Compound; Space group; Theory; Formation energy [eV/atom]
La3MgAl; Cmcm; DFT (r2SCAN); -0.21